{"compound": "hexagonal La2O3", "space_group": "P-3m1", "system": "Si on La's site next to a vacancy of La", "method": "PBE0", "remark": "the host may rearrange around Si_La–v_La(-4); Si_La–v_La(-4) may not be converged; Si_La–v_La can rearrange into a lower defect", "E_b (isolated defects minus complex) for (Si_La–Va_La)⁻⁴ from Si_La⁻¹ + Va_La⁻³ [eV]": 0.28}
{"compound": "Cu2InGaTe2Se2", "space_group": "C2", "system": "(11-1) surface, ending in Se over Ga, from the bulk band edges", "method": "r²SCAN+rVV10", "CBM depth below vacuum [eV]": 4.69}